1. C-doped GaAs (F-43m, 6.9×10²⁰ cm⁻³, 3.12% of As sites substituted), non-SOC calculation, ordered array of neutral impurities, host at its undoped r2SCAN lattice constants: LAK on r²SCAN geometries (remark: not checked against measurements) Fermi level below the valence band edge (undoped host with as many holes in rigid bands) 0.222 eV, density of states at the Fermi level (undoped host with as many holes in rigid bands) 4.9e+21 per eV per cm³
2. Zn-doped InAs (F-43m, 6.6×10²⁰ cm⁻³, 3.7% of In sites substituted), periodic doping, neutral charge state, lattice vectors held at pristine r2SCAN+rVV10 values, SOC off: r²SCAN (remark: not checked against measurements) Fermi level below the valence band edge (undoped host with as many holes in rigid bands) 0.203 eV, density of states at the Fermi level (undoped host with as many holes in rigid bands) 5e+21 per eV per cm³
3. In-doped SiGe (F-43m, 6.25% of Si sites substituted, 1.5×10²¹ cm⁻³), ordered alloy, periodic dopants in charge state q = 0, undoped lattice parameters from r2SCAN, w/o SOC: HSE06 on r²SCAN geometries (remark: not checked against measurements) Fermi level below the valence band edge 0.397 eV, Fermi level below the conduction band edge 1.295 eV
4. 3C-SiC (F-43m) with Ga on 1.56% of the Si sites (7.6×10²⁰ cm⁻³), periodic array of neutral dopants, at the undoped r2SCAN lattice, no spin-orbit coupling: r²SCAN (remark: not checked against measurements) Fermi level below the valence band edge (undoped host with as many holes in jellium) 0.096 eV
5. InAs (F-43m) with Ge on 3.12% of the As sites (5.6×10²⁰ cm⁻³), periodic array of neutral dopants, at the undoped r2SCAN+rVV10 lattice, no spin-orbit coupling: r²SCAN (remark: not checked against measurements) Fermi level below the valence band edge 0.168 eV, Fermi level below the conduction band edge 0.271 eV
6. In-doped SiGe (F-43m, 7.3×10²⁰ cm⁻³, 3.12% of Ge sites substituted), ordered alloy, periodic dopants in charge state q = 0, undoped lattice parameters from r2SCAN, w/o SOC: HSE06 on r²SCAN geometries (remark: not checked against measurements) Fermi level below the valence band edge (undoped host with as many holes in rigid bands) 0.291 eV, density of states at the Fermi level (undoped host with as many holes in rigid bands) 4e+21 per eV per cm³
7. heavily B-doped Si3Ge (P-4m2) with 0.694% substitution on the Si sublattice (2.5×10²⁰ cm⁻³), ordered alloy, periodic array of neutral dopants, site beside 4 Si, at the undoped r2SCAN lattice, site symmetry -42m, no spin-orbit coupling: r²SCAN (remark: not checked against measurements; another form is close in energy, and other methods may prefer it) Fermi level below the valence band edge 0.149 eV, Fermi level below the conduction band edge 0.680 eV
8. B-doped SiGe (F-43m, 8.7×10²⁰ cm⁻³, 3.7% of Ge sites substituted), ordered alloy, periodic dopants in charge state q = 0, undoped lattice parameters from r2SCAN, w/o SOC: r²SCAN (remark: not checked against measurements) Fermi level below the valence band edge (undoped host with as many holes in rigid bands) 0.328 eV, density of states at the Fermi level (undoped host with as many holes in rigid bands) 4.3e+21 per eV per cm³
9. heavily Ga-doped Si3Ge (P-4m2) with 1.04% substitution on the Si sublattice (3.8×10²⁰ cm⁻³), ordered alloy, periodic array of neutral dopants, site beside 2 Si and 2 Ge, at the undoped r2SCAN lattice, site symmetry mm2, no spin-orbit coupling: r²SCAN (remark: not checked against measurements; another form is close in energy, and other methods may prefer it) Fermi level below the valence band edge 0.181 eV, Fermi level below the conduction band edge 0.686 eV
10. V-doped 2H-WS2 (P63/mmc) with 4.17% of W sites substituted (7.7×10²⁰ cm⁻³), bulk layered compound, periodic impurities in the neutral charge state, lattice vectors from r2SCAN+rVV10 before doping, SOC off: LAK on r²SCAN+rVV10 geometries (remark: not checked against measurements) Fermi level below the valence band edge (undoped host with as many holes in jellium) 0.437 eV
11. GaN (P63mc) at a doping level of 1.2×10²¹ cm⁻³ (2.78% substitution of Ga by Mg), non-SOC calculation, ordered array of neutral impurities, host at its undoped r2SCAN lattice constants: TASK on r²SCAN geometries (remark: not checked against measurements) Fermi level below the valence band edge 0.139 eV, Fermi level below the conduction band edge 3.166 eV
12. diamond-structure Ge (Fd-3m) in which Al replaces 1.85% of the atoms (N_Al = 8.1×10²⁰ cm⁻³), neutral dopants in a periodic supercell, undoped r2SCAN lattice parameters, without SOC, CBM taken at L: TASK on r²SCAN geometries (remark: not checked against measurements) Fermi level below the valence band edge (undoped host with as many holes in rigid bands) 0.401 eV, density of states at the Fermi level (undoped host with as many holes in rigid bands) 3.4e+21 per eV per cm³
13. 4H polytype of SiC (P6₃mc) with gallium substituted for 2.78% of its silicon atoms (1.3×10²¹ dopants per cm³), uncharged dopants in a regular array, each on a hexagonal site next to 4 carbon atoms, r2SCAN lattice as before doping, 3m symmetry at the dopant, SOC ignored: HSE06 on r²SCAN geometries (remark: not checked against measurements; another form is close in energy, and other methods may prefer it) Fermi level below the valence band edge (undoped host with as many holes in jellium) 0.228 eV
14. Nb-doped 2H-WSe2 (P63/mmc, 12.5% of W sites substituted, 2.0×10²¹ cm⁻³), bulk layered compound, periodic impurities in the neutral charge state, lattice vectors from r2SCAN+rVV10 before doping, SOC off: LAK on r²SCAN+rVV10 geometries (remark: not checked against measurements; the sampled k-points may miss some valleys) Fermi level below the valence band edge (undoped host with as many holes in jellium) 0.478 eV
15. Ge-doped GaAs (F-43m, 6.25% of As sites substituted, 1.4×10²¹ cm⁻³), non-SOC calculation, ordered array of neutral impurities, host at its undoped r2SCAN lattice constants: r²SCAN (remark: not checked against measurements) Fermi level below the valence band edge (undoped host with as many holes in jellium) 0.346 eV
16. Zn-doped GaAs (F-43m, 3.4×10²⁰ cm⁻³, 1.56% of Ga sites substituted), non-SOC calculation, ordered array of neutral impurities, host at its undoped r2SCAN lattice constants: TASK on r²SCAN geometries (remark: not checked against measurements) Fermi level below the valence band edge (undoped host with as many holes in jellium) 0.151 eV
17. Be-doped GaAs (F-43m, 8.1×10²⁰ cm⁻³, 3.7% of Ga sites substituted), non-SOC calculation, ordered array of neutral impurities, host at its undoped r2SCAN lattice constants: r²SCAN (remark: not checked against measurements) Fermi level below the valence band edge 0.246 eV, Fermi level below the conduction band edge 1.199 eV
18. Ge-doped GaAs (F-43m, 8.1×10²⁰ cm⁻³, 3.7% of As sites substituted), non-SOC calculation, ordered array of neutral impurities, host at its undoped r2SCAN lattice constants: LAK on r²SCAN geometries (remark: not checked against measurements) Fermi level below the valence band edge 0.244 eV, Fermi level below the conduction band edge 1.551 eV
19. 2H-MoSe2 (P63/mmc) with As on 1% of the Se sites (3.2×10²⁰ cm⁻³), bulk layered crystal, periodic array of neutral dopants, at the undoped r2SCAN+rVV10 lattice, no spin-orbit coupling: TASK on r²SCAN+rVV10 geometries (remark: not checked against measurements) Fermi level below the valence band edge 0.166 eV, Fermi level below the conduction band edge 1.355 eV
20. Si (Fd-3m) with Al on 1.56% of the Si sites (7.7×10²⁰ cm⁻³), periodic array of neutral dopants, at the undoped r2SCAN lattice, no spin-orbit coupling: HSE06 on r²SCAN geometries (remark: not checked against measurements) Fermi level below the valence band edge (undoped host with as many holes in jellium) 0.259 eV
21. Si3Ge:Al (P-4m2, 12.5% of Ge sites, [Al] = 1.5×10²¹ cm⁻³), ordered alloy, periodic dopants in charge state q = 0, undoped lattice parameters from r2SCAN, w/o SOC: LAK on r²SCAN geometries (remark: not checked against measurements) Fermi level below the valence band edge (undoped host with as many holes in jellium) 0.420 eV
22. SiGe (F-43m) with B on 3.7% of the Si sites (8.7×10²⁰ cm⁻³), ordered alloy, periodic array of neutral dopants, at the undoped r2SCAN lattice, no spin-orbit coupling: HSE06 on r²SCAN geometries (remark: not checked against measurements) Fermi level below the valence band edge (undoped host with as many holes in jellium) 0.334 eV
23. As-doped 2H-WSe2 (P63/mmc) with 1% of Se sites substituted (3.2×10²⁰ cm⁻³), bulk layered compound, periodic impurities in the neutral charge state, lattice vectors from r2SCAN+rVV10 before doping, SOC off: r²SCAN on r²SCAN+rVV10 geometries (remark: not checked against measurements) Fermi level below the valence band edge (undoped host with as many holes in rigid bands) 0.200 eV, density of states at the Fermi level (undoped host with as many holes in rigid bands) 2.5e+21 per eV per cm³
24. Si3Ge:B (P-4m2, 4.17% of Si sites, [B] = 1.5×10²¹ cm⁻³), ordered alloy, periodic array of neutral dopants, site beside 4 Si, at the undoped r2SCAN lattice, site symmetry -42m, no spin-orbit coupling: r²SCAN (remark: not checked against measurements; another form is close in energy, and other methods may prefer it) Fermi level below the valence band edge 0.431 eV, Fermi level below the conduction band edge 0.887 eV